Simulation summary

[DD-r²SCAN] monoclinic HfO2 (space group P21/c), Os on Hf's site, net spin 0 μB at charge -2 and 1 μB at charge -3 (remark: a lower electronic state was found; one charge is never the lowest (negative U); such values missed their lab check): relaxation energy (charge -2, from the geometry of charge -3) = 2.28 eV
[DD-r²SCAN] beta-silicon nitride, Pt interstitial defect, spin magnetic moments of 1 and 0 μB in charge states -1 and -2, respectively (remark: one charge is never the lowest (negative U); such values missed their lab check): relaxation energy (charge -1, from the geometry of charge -2) = 0.91 eV, Huang Rhys factor (charge -1, from the geometry of charge -2) = 15, effective phonon energy (charge -1, along the -1/-2 configuration coordinate) = 52 meV, relaxation energy (charge -2, from the geometry of charge -1) = 0.96 eV, Huang Rhys factor (charge -2, from the geometry of charge -1) = 15, effective phonon energy (charge -2, along the -1/-2 configuration coordinate) = 56 meV